When ordered Ga₀.₈₇₅Al₀.₁₂₅P₀.₃₇₅As₀.₆₂₅ [Cm] (+3% axial strain in the [001] direction) is calculated with GFN1-xTB (tight binding), the strain energy is 5.520 meV per atom and the uniaxial stress (tension positive) is 2.558 GPa.
We ran GFN1-xTB (tight binding) on ordered In₀.₅Ga₀.₅As₀.₇₅P₀.₂₅ [P3m1] (biaxially strained by +2% in the (101̄0) plane) and found that its strain energy is 6.668 meV per atom and its avg. in-plane stress (+ = tension) is 2.151 GPa.
We ran MEAM (force field) on Ni₉Fe₂Mn [P4/mmm] (+3% (110) biaxial strain, out-of-plane dimension fixed) and found that its strain energy is 24.60 meV per atom and its avg. in-plane stress (+ = tension) is 10.80 GPa.
We ran PET-MAD-S 1.6 (machine-learned potential) on ZrSiS [P4/nmm] (+1.6% uniaxial strain along [100]) and found that its strain energy is 2.553 meV per atom and its uniaxial stress (tension positive) is 2.944 GPa.
We ran GFN1-xTB (tight binding) on Ni₃CoGeSi₃ [Pm] (strained +2.25% in shear between [100] and [010]) (remark: doubtful: it relaxed to a cell whose proportions differ from the given one's by over 8%) and found that its strain energy is 1.198 meV per atom and its shear stress τ is 1.286 GPa.
We ran vdW-DF-cx on w-indium mononitride (+1.5% axial strain in the [0001] direction) and found that its strain energy is 1.794 meV per atom and its uniaxial stress (tension positive) is 2.429 GPa.
We ran DFT-PBE on Ga₂In₄Sb₃As₃ [P4̄m2] (+1% axial strain in the [110] direction) and found that its strain energy is 0.312 meV per atom and its uniaxial stress (tension positive) is 0.390 GPa.
We ran DFT-PBEsol on rutile tin(IV) oxide (biaxially strained by +2% in the (001) plane) and found that its strain energy is 7.736 meV per atom and its avg. in-plane stress (+ = tension) is 4.750 GPa.
When LaSi2NbO8 [I-4m2] (+1.5% biaxial strain in the (001) plane) is calculated with PET-OMat-S (machine-learned potential), the strain energy is 4.508 meV per atom and the avg. in-plane stress (+ = tension) is 3.813 GPa.
We ran SevenNet-l3i5 (machine-learned potential) on CuAu-type In₀.₅Ga₀.₅As (biaxially strained by +1.5% in the (001) plane) and found that its strain energy is 2.856 meV per atom and its avg. in-plane stress (+ = tension) is 1.128 GPa.
We ran GFN1-xTB (tight binding) on ordered Sn₀.₃₁₂₅Ge₀.₀₆₂₅Si₀.₆₂₅ [P2] (biaxially strained by +1% in the (100) plane) and found that its strain energy is 1.388 meV per atom and its avg. in-plane stress (+ = tension) is 0.895 GPa.
We ran MACE-MPA-0 (machine-learned potential) on NiPd₄Pt₃Si₈ [Pm] (+1.5% axial strain in the [100] direction) and found that its strain energy is 1.771 meV per atom and its uniaxial stress (tension positive) is 2.554 GPa.
We ran PET-OMat-S (machine-learned potential) on ordered In₀.₆Ga₀.₄P [R3m] (uniaxial [112̄0] strain of +1.5%, laterally clamped) and found that its strain energy is 1.858 meV per atom and its uniaxial stress (tension positive) is 1.636 GPa.
We ran PET-OMAD-S (machine-learned potential) on BiInNi₂ [Pmn2₁] (biaxially strained by +4.5% in the (010) plane) and found that its strain energy is 18.63 meV per atom and its avg. in-plane stress (+ = tension) is 3.905 GPa.
We ran PBE+D3(BJ) on SiO2 [P6222] (+1.5% biaxial strain in the (10-10) plane, other dimensions held) and found that its strain energy is 5.477 meV per atom and its avg. in-plane stress (+ = tension) is 4.501 GPa.
When Si₄GeC₃ [P4̄3m] (uniaxial [111] strain of +2%, laterally clamped) is calculated with MACE-MPA-0 (machine-learned potential), the strain energy is 4.716 meV per atom and the uniaxial stress (tension positive) is 5.805 GPa.
We ran Tersoff (force field) on ordered Ge₀.₈₇₅Si₀.₁₂₅ [P3m1] (biaxially strained by +0.5% in the (0001) plane) and found that its strain energy is 0.663 meV per atom and its avg. in-plane stress (+ = tension) is 0.936 GPa.
We ran PET-MAD-S 1.6 (machine-learned potential) on a two-dimensional structure of WNbS₄ (+2% in-plane biaxial strain) and found that its strain energy is 10.87 meV per atom and its average in-plane stress σ2D (+ tensile, − compressive) is 2.717 N/m.
We ran PBE+D3(BJ) on In4P3As [R3m] (+2% biaxial strain in the (0001) plane) and found that its strain energy is 8.193 meV per atom and its avg. in-plane stress (+ = tension) is 2.391 GPa.
When ordered Cd₀.₅Zn₀.₅S [R3m] (-3% (0001) biaxial strain, out-of-plane dimension fixed) is calculated with PET-OMAD-S (machine-learned potential), the strain energy is 19.06 meV per atom and the avg. in-plane stress (+ = tension) is -4.961 GPa.
We ran DFT-r2SCAN on a sheet of HfSn2S5Se (-1.5% biaxial strain in its plane) and found that its strain energy is 5.650 meV per atom and its average in-plane stress σ2D (+ tensile, − compressive) is -1.513 N/m.
When TiSi₂O₆ [C222] (uniaxial [010] strain of -2.4%, laterally clamped) is calculated with DFT (LDA), the strain energy is 3.755 meV per atom and the uniaxial stress (tension positive) is -3.281 GPa.
We ran PET-MAD-S 1.6 (machine-learned potential) on Ni₂PtRuSi₄ [Pm] (+1.5% axial strain in the [100] direction) and found that its strain energy is 0.753 meV per atom and its uniaxial stress (tension positive) is 1.173 GPa.
When titanium(III) nitride [P6₃/mmc] (-2% axial strain in the [112̄0] direction) is calculated with GFN1-xTB (tight binding), the strain energy is 4.264 meV per atom and the uniaxial stress (tension positive) is -7.311 GPa.